{"formula": "BaSrTiTe2Se2", "sg": "P21", "xc": "PBE0+SOC", "remark": "doubtful: the cell and its end members may not have kept one structure", "energy of mixing from BaSrTiSe4 and BaSrTiTe4 in the P21/m structure [meV/atom]": 5.089}